crystal  symmetry  case  method  remark  result
Ti4Ru2Fe4Ir2Zn3Ga  Fmm2  -  DFT-r2SCAN  doubtful  maximum first-shell Fe–neighbour separation r_max 2.653 angstrom
Nb8Fe  Fmmm  at 2 GPa  DFT-r2SCAN  -  maximum first-shell Fe–neighbour separation r_max 2.759 angstrom; ΔV/V -1.074 %
Fe3Pd2Ni  Imma  -0.8% biaxial strain in the (001) plane  DFT-PBEsol  -  maximum first-shell Fe–neighbour separation r_max 2.743 angstrom; ε_⊥ (normal to the (001) plane) 0.984 %
Fe6Co2Pt3Ni  Amm2  +2.25% biaxial strain in the (100) plane  DFT-PBEsol  -  maximum first-shell Fe–neighbour separation r_max 2.938 angstrom; ε_⊥ (normal to the (100) plane) -2.990 %
Ti5MoFe6  Immm  +2.4% uniaxial strain along [100]  DFT-PBEsol  -  maximum first-shell Fe–neighbour separation r_max 2.569 angstrom; mean transverse strain ε_trans -0.764 %
Fe4Co4PtNi  Amm2  -3% uniaxial strain along [001]  DFT-PBEsol  -  maximum first-shell Fe–neighbour separation r_max 2.553 angstrom; mean transverse strain ε_trans 1.133 %
MnFe8Pt2Pd  Amm2  -  DFT-r2SCAN  not the ground state  maximum first-shell Fe–neighbour separation r_max 2.725 angstrom
Fe7Pt  Cmmm  +2% biaxial strain in the (010) plane  DFT-PBEsol  -  maximum first-shell Fe–neighbour separation r_max 3.007 angstrom; ε_⊥ (normal to the (010) plane) -1.512 %